DFT results

crystal, space group, system, theory, remark, result
Fe3Ir, Fm-3m, "Co substituting for Fe (next to 8 Fe), 1 in 24", PBEsol+DMFT, -, maximum PM-phase persistent d-shell moment 2.454 Bohr magnetons; maximum instantaneous local moment of a d shell 2.719 Bohr magnetons
Ti₂Si, "I4/mcm, #140", -, PBEsol+DMFT, -, maximum PM-phase persistent d-shell moment 0.089 Bohr magnetons; maximum instantaneous local moment of a d shell 1.645 Bohr magnetons; quasiparticle mass enhancement 1.171
Mg₂CrCo₃S₈, "R-3m, #166", "neutral Cr_Co, supercell size: 28 atoms", PBEsol+DMFT, not the ground state, maximum PM-phase persistent d-shell moment 3.088 Bohr magnetons; maximum instantaneous local moment of a d shell 3.302 Bohr magnetons
La₂CrGa₆, "Fm-3m, #225", -, PBEsol+DMFT, not the ground state, maximum PM-phase persistent d-shell moment 2.462 Bohr magnetons; maximum instantaneous local moment of a d shell 2.998 Bohr magnetons
Cu3Au-type PdCu₃, -, "Cr_Cu, sublattice concentration 1/24", PBEsol+DMFT, -, maximum PM-phase persistent d-shell moment 4.207 Bohr magnetons; maximum instantaneous local moment of a d shell 4.304 Bohr magnetons
titanium monosilicide, "C2/c, #15", -, PBEsol+DMFT, -, maximum PM-phase persistent d-shell moment 0.082 Bohr magnetons; maximum instantaneous local moment of a d shell 1.642 Bohr magnetons; quasiparticle mass enhancement 1.145
MnAsS4, -, "Sn substituting for As in a sheet, 1 in 6", PBEsol+DMFT, -, maximum PM-phase persistent d-shell moment 2.603 Bohr magnetons; maximum instantaneous local moment of a d shell 2.944 Bohr magnetons
LaCuW2O8, P-1, "N substituting for O (site 7 of 8), 1 in 16", PBEsol+DMFT, -, maximum PM-phase persistent d-shell moment 0.948 Bohr magnetons; maximum instantaneous local moment of a d shell 0.997 Bohr magnetons
MnZn2N3, Cmc21, "(100) surface, 9.4 Å film", PBEsol+DMFT, not the ground state, maximum PM-phase persistent d-shell moment 1.743 Bohr magnetons; maximum instantaneous local moment of a d shell 2.345 Bohr magnetons
Fe₂Pt₅Ni₃, "P4/mmm, #123", "Ir_Pt (site 2 of 3), 10% Ir doping", PBEsol+DMFT, -, maximum PM-phase persistent d-shell moment 2.699 Bohr magnetons; maximum instantaneous local moment of a d shell 2.906 Bohr magnetons
TiNi₇, "P-6m2, #187", -, PBEsol+DMFT, -, maximum PM-phase persistent d-shell moment 0.256 Bohr magnetons; maximum instantaneous local moment of a d shell 1.615 Bohr magnetons
LiBa₅Nb₄O₁₅, "R-3m, #166", "neutral Va_O (site 2 of 3), supercell size: 25 atoms", PBEsol+DMFT, -, maximum PM-phase persistent d-shell moment 0.268 Bohr magnetons; maximum instantaneous local moment of a d shell 1.466 Bohr magnetons
Tb₃Mn₃Ga₂Si, "P31m, #157", -, PBEsol+DMFT, -, maximum PM-phase persistent d-shell moment 2.847 Bohr magnetons; maximum instantaneous local moment of a d shell 3.202 Bohr magnetons
MnGa₂SbO₈, "Cmmm, #65", "Zn_Ga, sublattice concentration 1/4", PBEsol+DMFT, -, maximum PM-phase persistent d-shell moment 2.655 Bohr magnetons; maximum instantaneous local moment of a d shell 2.968 Bohr magnetons
CrFe₄Al₆, "Immm, #71", -, PBEsol+DMFT, -, maximum PM-phase persistent d-shell moment 3.358 Bohr magnetons; maximum instantaneous local moment of a d shell 3.595 Bohr magnetons
HfNb₂IrO₈(100), "Cmmm, #65", 10.2-Å-thick slab, PBEsol+DMFT, -, maximum PM-phase persistent d-shell moment 0.211 Bohr magnetons; maximum instantaneous local moment of a d shell 1.441 Bohr magnetons; quasiparticle mass enhancement 1.124
Ta2WVS8, P3m1, "neutral S vacancy (site 5 of 8), 36-atom cell", PBEsol+DMFT, -, maximum PM-phase persistent d-shell moment 0.792 Bohr magnetons; maximum instantaneous local moment of a d shell 1.939 Bohr magnetons
MnAu6Ag2, C2/m, -, PBEsol+DMFT, -, maximum PM-phase persistent d-shell moment 3.872 Bohr magnetons; maximum instantaneous local moment of a d shell 3.956 Bohr magnetons
TiTa₃Co₈, "P-4m2, #115", "neutral Ti_Ta (next to 12 Co and 4 Ta), supercell size: 24 atoms", PBEsol+DMFT, -, maximum PM-phase persistent d-shell moment 0.294 Bohr magnetons; maximum instantaneous local moment of a d shell 1.623 Bohr magnetons
Ru₄Co, -, "film, in (0001) orientation,, film thickness ~11 Å, {111}-oriented with respect to the parent cubic axes, Ir in place of the outermost Ru", PBEsol+DMFT, -, maximum PM-phase persistent d-shell moment 0.527 Bohr magnetons; maximum instantaneous local moment of a d shell 1.589 Bohr magnetons; quasiparticle mass enhancement 1.382
titanium(II) oxide, "P-62m, #189", "Ag_Ti (3-fold site), sublattice concentration 1/18", PBEsol+DMFT, -, maximum PM-phase persistent d-shell moment 0.110 Bohr magnetons; maximum instantaneous local moment of a d shell 1.486 Bohr magnetons
MoBiF₆, "R-3, #148", "neutral Bi_Mo, supercell size: 32 atoms", PBEsol+DMFT, -, maximum PM-phase persistent d-shell moment 2.878 Bohr magnetons; maximum instantaneous local moment of a d shell 2.970 Bohr magnetons
Hf₆VAs₂, "P31m, #157", -, PBEsol+DMFT, -, maximum PM-phase persistent d-shell moment 0.219 Bohr magnetons; maximum instantaneous local moment of a d shell 1.877 Bohr magnetons
Sr2MnBiO6, C2/m, -, PBEsol+DMFT, -, maximum PM-phase persistent d-shell moment 3.229 Bohr magnetons; maximum instantaneous local moment of a d shell 3.423 Bohr magnetons